Calculated properties

1. a-GaZnO (Ga:Zn = 1:1), O atom (bonded to 2 Ga and 1 Zn; 3.73 Å from the defect) at an O vacancy holding one H (charge -1; as H on metal; the missing O was bonded to 2 Ga and 1 Zn; nearest metals Ga at 1.9 Å, Zn at 1.9 Å, Ga at 2.4 Å, Zn at 3.2 Å and Ga at 3.3 Å): r²SCAN (remark: such values missed their lab check; a learned potential made the glass; metals trap two of the electrons, and in HSE06 such forms are almost never as stable as charge +1) NQCC C_Q for ¹⁷O 5.73 MHz, ηQ 0.36
2. a-InGaO (In:Ga = 3:1), O atom (bonded to 2 In and 1 Ga; 2.58 Å from the defect) at an O vacancy (charge +2; the missing O was bonded to 4 In and 1 Ga; nearest metals Ga at 2.2 Å, In at 2.2 Å, In at 2.4 Å, In at 2.5 Å and In at 2.6 Å): LAK on r²SCAN geometries (remark: such values missed their lab check; a learned potential made the glass; includes a lasting rearrangement of the glass) NQCC C_Q for ¹⁷O 4.36 MHz
3. amorphous In-Ga-Zn oxide (In:Ga:Zn = 1:3:2), O atom (bonded to 1 In and 2 Ga; 3.92 Å from the defect) at an O vacancy holding one H (charge +1; as H on metal; the missing O was bonded to 1 Ga and 3 Zn; nearest metals Ga at 1.7 Å, Zn at 2.1 Å, Zn at 2.1 Å, Zn at 2.3 Å and Ga at 3.0 Å): r²SCAN (remark: such values missed their lab check; a learned potential made the glass) NQCC C_Q for ¹⁷O 5.58 MHz, ηQ 0.44
4. a-GaZnO (Ga:Zn = 2:1), O atom (bonded to 2 Ga and 1 Zn at 1.81 to 2.04 Å), defect-free, quenched sample 1: r²SCAN (remark: such values missed their lab check; a learned potential made the glass; the sign means little, as η is near 1) NQCC C_Q for ¹⁷O -5.34 MHz, ηQ 0.99
5. InGaZnO4 (amorphous), O atom (bonded to 2 In and 1 Ga; 2.86 Å from the defect) at an O vacancy (charge +2; the missing O was bonded to 3 In; nearest metals In at 2.1 Å, In at 2.2 Å, In at 2.2 Å, Zn at 3.0 Å and In at 3.2 Å): r²SCAN (remark: such values missed their lab check; a learned potential made the glass) NQCC C_Q for ¹⁷O 5.15 MHz, ηQ 0.05
6. non-crystalline In–Ga–Zn oxide with [In]:[Ga]:[Zn] = 2:1:3, O atom (bonded to 1 In, 2 Ga and 1 Zn at 1.87 to 2.31 Å), defect-free, quenched sample 1: LAK on r²SCAN geometries (remark: such values missed their lab check; a learned potential made the glass) NQCC C_Q for ¹⁷O 2.03 MHz
7. a-InZnO (In:Zn = 1:3), O atom (bonded to 1 In and 3 Zn at 2.02 to 2.17 Å) (the lower in coupling of 2 such), defect-free, quenched sample 4: HSE06 on r²SCAN geometries (remark: such values missed their lab check; a learned potential made the glass) NQCC C_Q for ¹⁷O -0.59 MHz
8. a-InGaO (In:Ga = 1:1), O atom (bonded to 2 In and 1 Ga; 3.03 Å from the defect) at interstitial H (charge -1; as H on metal; nearest metals Ga at 1.7 Å, In at 2.0 Å, Ga at 2.7 Å, In at 3.3 Å and In at 3.3 Å): HSE06 on r²SCAN geometries (remark: such values missed their lab check; a learned potential made the glass; usually not the lowest form at this charge) NQCC C_Q for ¹⁷O 5.75 MHz
9. non-crystalline In–Ga–Zn oxide with [In]:[Ga]:[Zn] = 3:1:1, O atom (bonded to 2 In and 2 Ga at 1.89 to 2.28 Å), defect-free, quenched sample 4: r²SCAN with semicore states (remark: such values missed their lab check; a learned potential made the glass) NQCC C_Q for ¹⁷O 1.67 MHz
10. a-InZnO (In:Zn = 2:1), O atom (bonded to 1 In and 2 Zn; 3.26 Å from the defect) at an O vacancy (charge +2; the missing O was bonded to 1 In and 3 Zn; nearest metals Zn at 2.0 Å, Zn at 2.0 Å, Zn at 2.3 Å, In at 2.7 Å and In at 3.3 Å): HSE06 on r²SCAN geometries (remark: such values missed their lab check; a learned potential made the glass) NQCC C_Q for ¹⁷O 4.45 MHz
11. non-crystalline In–Ga–Zn oxide with [In]:[Ga]:[Zn] = 2:1:1, O atom (neighbours Ga at 1.86 Å (which has 4 O), Ga at 1.97 Å (5 O), In at 2.11 Å (6 O); 2.4 Å from the defect) at an O vacancy (charge 0; the missing O was bonded to 2 Ga and 1 Zn; nearest metals Zn at 1.5 Å, Ga at 1.6 Å, Ga at 2.3 Å, Ga at 2.5 Å and Ga at 3.4 Å): HSE06 on r²SCAN geometries (remark: such values missed their lab check; a learned potential made the glass) NQCC C_Q for ¹⁷O 5.09 MHz, ηQ 0.54
12. non-crystalline In–Ga–Zn oxide with [In]:[Ga]:[Zn] = 1:1:2, O atom (bonded to 2 In, 1 Ga and 1 Zn at 1.94 to 2.23 Å), defect-free, quenched sample 2: LAK on r²SCAN geometries (remark: such values missed their lab check; a learned potential made the glass) NQCC C_Q for ¹⁷O 2.81 MHz
13. amorphous In-Ga-Zn oxide (In:Ga:Zn = 3:1:2), O atom (bonded to 1 In, 1 Ga and 1 Zn; 3.91 Å from the defect) at interstitial H (charge -1; as H on metal; nearest metals In at 1.8 Å, Zn at 1.8 Å, In at 2.8 Å, Zn at 2.8 Å and Zn at 3.0 Å): LAK on r²SCAN geometries (remark: such values missed their lab check; a learned potential made the glass; usually not the lowest form at this charge; includes a lasting rearrangement of the glass) NQCC C_Q for ¹⁷O 4.03 MHz
14. a-InGaO (In:Ga = 1:5), O atom (bonded to 3 Ga; 3.14 Å from the defect) at an O vacancy (charge +2; the missing O was bonded to 1 In and 3 Ga; nearest metals In at 2.0 Å, Ga at 2.2 Å, Ga at 2.4 Å, Ga at 2.8 Å and Ga at 3.3 Å): HSE06 on r²SCAN geometries (remark: such values missed their lab check; a learned potential made the glass; includes a lasting rearrangement of the glass) NQCC C_Q for ¹⁷O 6.91 MHz
15. non-crystalline In–Ga–Zn oxide with [In]:[Ga]:[Zn] = 2:2:1, O atom (bonded to 2 In and 2 Zn; 3.75 Å from the defect) at interstitial H (charge +1; as a hydroxyl; nearest metals Ga at 2.3 Å, Ga at 2.3 Å, Zn at 2.4 Å, Zn at 2.5 Å and In at 2.6 Å): r²SCAN (remark: such values missed their lab check; a learned potential made the glass; includes a lasting rearrangement of the glass) NQCC C_Q for ¹⁷O 3.74 MHz, ηQ 0.54
16. Ga2O3 (amorphous), O atom (bonded to 3 Ga; 2.41 Å from the defect) at an O vacancy (charge 0; the missing O was bonded to 4 Ga; nearest metals Ga at 1.4 Å, Ga at 2.0 Å, Ga at 2.1 Å, Ga at 2.2 Å and Ga at 3.4 Å): LAK on r²SCAN geometries (remark: such values missed their lab check; a learned potential made the glass) NQCC C_Q for ¹⁷O 5.35 MHz
17. non-crystalline In–Ga–Zn oxide with [In]:[Ga]:[Zn] = 1:1:4, O atom (bonded to 2 In and 1 Zn; 3.92 Å from the defect) at interstitial H (charge +1; as a hydroxyl; nearest metals Zn at 2.3 Å, Zn at 2.4 Å, Zn at 2.5 Å, Zn at 2.6 Å and In at 2.7 Å): LAK on r²SCAN geometries (remark: such values missed their lab check; a learned potential made the glass) NQCC C_Q for ¹⁷O 5.51 MHz
18. a-InGaO (In:Ga = 1:2), O atom (bonded to 2 In and 2 Ga; 3.29 Å from the defect) at an O vacancy holding two H (charge +2; as one H on metal and a hydroxyl; the missing O was bonded to 1 In and 2 Ga; nearest metals Ga at 1.8 Å, In at 2.1 Å, Ga at 2.2 Å, In at 3.3 Å and Ga at 3.6 Å): r²SCAN (remark: such values missed their lab check; a learned potential made the glass; the structure isn't a minimum in HSE06) NQCC C_Q for ¹⁷O -1.66 MHz, ηQ 0.86
19. non-crystalline In–Ga–Zn oxide with [In]:[Ga]:[Zn] = 10:1:1, O atom (bonded to 4 In at 2.15 to 2.63 Å), defect-free, quenched sample 2: HSE06 on r²SCAN geometries (remark: such values missed their lab check; a learned potential made the glass) NQCC C_Q for ¹⁷O 0.87 MHz
20. amorphous In-Zn oxide (In:Zn = 1:2), O atom (bonded to 4 Zn; 3.19 Å from the defect) at interstitial H (charge -1; as a hydroxyl; nearest metals Zn at 2.5 Å, Zn at 2.5 Å, Zn at 2.7 Å, In at 2.9 Å and Zn at 3.1 Å): HSE06 on r²SCAN geometries (remark: such values missed their lab check; a learned potential made the glass; it may ionize in a larger cell; metals trap two of the electrons, and in HSE06 such forms are almost never as stable as charge +1; includes a lasting rearrangement of the glass; the sign means little, as η is near 1) NQCC C_Q for ¹⁷O -1.05 MHz
21. a-InGaO (In:Ga = 2:1), O atom (bonded to 2 In and 2 Ga; to 3 In and 1 Ga without the defect; 3.49 Å from the defect) at interstitial H (charge +1; as a hydroxyl; nearest metals Ga at 2.4 Å, In at 2.4 Å, Ga at 2.6 Å, Ga at 2.6 Å and In at 2.8 Å): HSE06 on r²SCAN geometries (remark: such values missed their lab check; a learned potential made the glass; includes a lasting rearrangement of the glass) NQCC C_Q for ¹⁷O -1.89 MHz
22. non-crystalline In–Ga–Zn oxide with [In]:[Ga]:[Zn] = 4:2:3, O atom (bonded to 2 In and 1 Ga; to 1 In and 1 Ga without the defect; 3.77 Å from the defect) at an O vacancy holding two H (charge +2; as one H on metal and a hydroxyl; the missing O was bonded to 3 In and 1 Zn; nearest metals In at 2.0 Å, Zn at 2.1 Å, In at 2.3 Å, In at 2.7 Å and Ga at 3.1 Å): HSE06 on r²SCAN geometries (remark: such values missed their lab check; a learned potential made the glass) NQCC C_Q for ¹⁷O 6.14 MHz
23. non-crystalline In–Ga–Zn oxide with [In]:[Ga]:[Zn] = 1:3:6, O atom (bonded to 1 In, 1 Ga and 1 Zn; 2.83 Å from the defect) at an O vacancy (charge 0; the missing O was bonded to 1 Ga and 2 Zn; nearest metals Zn at 1.6 Å, Ga at 1.6 Å, Zn at 2.2 Å, Zn at 2.6 Å and Ga at 3.3 Å): HSE06 on r²SCAN geometries (remark: such values missed their lab check; a learned potential made the glass) NQCC C_Q for ¹⁷O 4.64 MHz
24. a-GaZnO (Ga:Zn = 1:5), O atom (bonded to 1 Ga and 2 Zn; 3.79 Å from the defect) at interstitial H (charge -1; as H on metal; nearest metals Zn at 1.6 Å, Zn at 1.8 Å, Zn at 1.9 Å, Zn at 3.3 Å and Zn at 3.4 Å): r²SCAN (remark: such values missed their lab check; a learned potential made the glass; usually not the lowest form at this charge) NQCC C_Q for ¹⁷O 5.39 MHz, ηQ 0.57
25. non-crystalline In–Ga–Zn oxide with [In]:[Ga]:[Zn] = 4:1:1, O atom (bonded to 2 In and 1 Ga; 3.09 Å from the defect) at an O vacancy holding two H (charge +2; as one H on metal and a hydroxyl; the missing O was bonded to 2 In, 1 Ga and 1 Zn; nearest metals In at 1.6 Å, Ga at 2.4 Å, In at 2.5 Å, Zn at 2.8 Å and In at 3.7 Å): LAK on r²SCAN geometries (remark: such values missed their lab check; a learned potential made the glass) NQCC C_Q for ¹⁷O 4.74 MHz
26. a-InZnO (In:Zn = 5:1), O atom (bonded to 3 In; 3.51 Å from the defect) at an O vacancy (charge +2; the missing O was bonded to 4 In; nearest metals In at 2.3 Å, In at 2.5 Å, In at 2.6 Å, In at 2.7 Å and Zn at 3.2 Å): r²SCAN (remark: such values missed their lab check; a learned potential made the glass) NQCC C_Q for ¹⁷O 6.09 MHz, ηQ 0.49
27. non-crystalline In–Ga–Zn oxide with [In]:[Ga]:[Zn] = 2:1:2, O atom (bonded to 2 Ga and 1 Zn; 3.67 Å from the defect) at an O vacancy (charge 0; the missing O was bonded to 1 In, 1 Ga and 1 Zn; nearest metals Ga at 1.6 Å, Zn at 1.6 Å, In at 2.0 Å, In at 3.5 Å and Ga at 3.6 Å): HSE06 on r²SCAN geometries (remark: such values missed their lab check; a learned potential made the glass) NQCC C_Q for ¹⁷O 4.58 MHz
28. non-crystalline In–Ga–Zn oxide with [In]:[Ga]:[Zn] = 1:2:1, O atom (neighbours Zn at 1.98 Å (which has 5 O), Ga at 2.01 Å (5 O), In at 2.18 Å (5 O), In at 2.25 Å (5 O); 2.79 Å from the defect) at an O vacancy (charge +2; the missing O was bonded to 3 In; nearest metals In at 2.3 Å, In at 2.5 Å, In at 2.7 Å, Ga at 3.3 Å and Ga at 3.9 Å): LAK on r²SCAN geometries (remark: such values missed their lab check; a learned potential made the glass) NQCC C_Q for ¹⁷O -1.75 MHz, ηQ 0.75
29. non-crystalline In–Ga–Zn oxide with [In]:[Ga]:[Zn] = 5:1:6, O atom (bonded to 1 In and 3 Zn; 2.75 Å from the defect) at interstitial H (charge -1; as H on metal; nearest metals Zn at 1.7 Å, Zn at 1.8 Å, In at 2.6 Å, In at 2.9 Å and Ga at 3.0 Å): r²SCAN (remark: such values missed their lab check; a learned potential made the glass; usually not the lowest form at this charge; the sign means little, as η is near 1) NQCC C_Q for ¹⁷O -2.59 MHz, ηQ 0.94